{"compound": "Fe2Ni5", "space_group": "C2/c, No. 15", "method": "EAM (force field)", "shear modulus (Hill average) [GPa]": 58.38, "Young's modulus (Hill average) [GPa]": 154.0, "Poisson's ratio (Hill average)": 0.319, "longitudinal speed of sound in a polycrystal [km/s]": 5.056, "transverse speed of sound in a polycrystal [km/s]": 2.607, "elastic Debye temperature [K]": 388.6}
{"compound": "Mg2Sn2PAs3", "space_group": "C2, No. 5", "system": "point defect N_{P}, 1 in 4", "method": "GW (G₀W₀@HSE06)", "calculated widest gap near the Fermi level [eV]": 1.169, "calculated gap between filled and empty levels [eV]": 1.169}
{"compound": "TiTa2Ge6", "space_group": "C222, No. 21", "method": "PBEsol", "elastic Debye temperature [K]": 447.6}
{"compound": "Cs2ZnSnTe4", "space_group": "I-42m, No. 121", "system": "(100) facet, 4.5 Å film", "method": "r²SCAN", "ionization potential [eV]": 5.26}
{"compound": "W2Cr", "space_group": "Cmcm", "system": "(001) surface, 10.9 Å film", "method": "MACE-MPA-0 (machine-learned potential)", "surface energy [J/m²]": 3.03}
{"compound": "Sr2Ga2Ge", "space_group": "C2/m, No. 12", "system": "(010) facet, 8.4 Å film", "method": "PBEsol", "surface energy [J/m²]": 0.79}
{"compound": "UNi4Zn", "space_group": "F-43m, No. 216", "system": "point defect Lu_{U}, 1 in 4", "method": "r²SCAN+SOC", "substitution energy [eV]": -0.84}
{"compound": "Au5Cu", "space_group": "P-62m, No. 189", "system": "point defect Li_{Au} (next to 9 Au and 3 Cu), 1 in 30", "method": "r²SCAN", "substitution energy [eV]": -1.17}
{"compound": "rock-salt titanium mononitride", "space_group": "Fm-3m, No. 225", "system": "point defect La_{Ti}, 1 in 27", "method": "HSE06", "density of states within about 0.4 eV of the Fermi level [states/eV per atom]": 0.292}
{"compound": "Ga5AlNP5", "space_group": "Pm, No. 6", "system": "point defect V_{Ga} (q = 0) (site 5 of 5), 24-atom cell", "method": "PBEsol+D3(BJ)", "remark": "doubtful", "net spin moment of the cell [μB]": 0.988}
{"compound": "PdAg2", "space_group": "Pnma, No. 62", "system": "(001) facet, 18.1 Å film", "method": "PBEsol", "surface energy [J/m²]": 1.27}
{"compound": "HP-bismuth trioxide", "system": "point defect Si_{Bi} (3-fold site), 1 in 16", "method": "r²SCAN", "lattice constant a [Å]": 7.788, "lattice constant c [Å]": 6.305, "mean distance from the doped site to its 3 nearest neighbours [Å]": 1.577, "change in volume per atom [%]": 3.199}
{"compound": "RbK3Na2As2", "space_group": "P3m1, No. 156", "system": "(11-20) facet, 10.6 Å film", "method": "LDA", "electron affinity [eV]": 2.78}
{"compound": "wurtzite BP", "space_group": "P63mc", "system": "(10-10) surface, 16.5 Å film", "method": "r²SCAN", "surface energy [J/m²]": 1.60}
{"compound": "Ge2Si9C", "space_group": "Cm, No. 8", "system": "point defect Si_{Ge} (q = 0) (site 1 of 2), 48-atom cell", "method": "DD-PBE0", "calculated widest gap near the Fermi level [eV]": 0.777, "calculated gap between filled and empty levels [eV]": 0.777}
{"compound": "Sr4Mg3Zn2", "space_group": "C2/m, No. 12", "system": "(110) facet, 4.3 Å film", "method": "HSE06", "remark": "doubtful", "density of states within about 0.2 eV of the Fermi level [states/eV per atom]": 0.766}
{"compound": "CsKNaUCl6", "space_group": "F-43m, No. 216", "method": "PBEsol", "net magnetic moment [μB per atom]": 0.30}
{"compound": "RhZn2Al6", "space_group": "P-62m, No. 189", "system": "(10-10) facet, 12.3 Å film", "method": "HSE06", "calculated band gap [eV]": 0.00}
{"compound": "Y5Ir3", "space_group": "Cc, No. 9", "system": "point defect Ca_{Y} (5-fold site), 1 in 20", "method": "r²SCAN", "lattice constant a [Å]": 12.67, "lattice constant b [Å]": 11.01, "lattice constant c [Å]": 6.260, "mean distance from the doped site to its 5 nearest neighbours [Å]": 3.080, "change in volume per atom [%]": -0.090}
{"compound": "Mg2CdZnTe4", "space_group": "R3m, No. 160", "system": "point defect V_{Te} (q = 0) (next to 1 Cd and 3 Zn), 32-atom cell, from the pure elements", "method": "MACE-MPA-0 (machine-learned potential)", "formation energy [eV]": 2.63}
{"compound": "NbMoS4", "space_group": "Cm, No. 8", "method": "r²SCAN+D3(BJ)", "lattice constant a [Å]": 12.14, "lattice constant b [Å]": 3.259, "lattice constant c [Å]": 5.657, "density [g/cm³]": 4.764, "mean distance to the nearest neighbour [Å]": 2.418, "β of the conventional cell [°]": 99.06}
{"compound": "MgZnSSe", "space_group": "Pm, No. 6", "system": "point defect I_{Se} (site 4 of 4), 1 in 8", "method": "HLE16", "calculated widest gap near the Fermi level [eV]": 1.533, "calculated gap between filled and empty levels [eV]": 0.788}
{"compound": "Mg4Ag4Zn7Ga", "space_group": "C2/m, No. 12", "system": "close pair", "method": "PET-MAD-S 1.6 (machine-learned potential)", "interaction energy of the pair (negative for attraction) [eV]": -0.025}
{"compound": "InAlPSb", "space_group": "P2_1/m, No. 11", "system": "point defect V_{Al} (q = 0), 32-atom cell", "method": "HSE06", "density of states within about 0.4 eV of the Fermi level [states/eV per atom]": 0.271}